Calculations on SnBe3Ru8Cr4 (Pm-3m) with HSE06 yield a density of states within about 0.4 eV of the Fermi level of 0.275 states/eV per atom, a spin polarisation near the Fermi level of 37.50 % and a largest spin moment on one atom of 2.090 μB.